| Compound | Space group | Functional | Remark | Mixing enthalpy with respect to R3m VSe2H and R3m VS2H [meV per atom] |
|---|---|---|---|---|
| V2Se3SH2 | Pm, No. 6 | HSE06+D3(BJ) | doubtful: it includes the strain energy of another functional's geometry | 0.346 |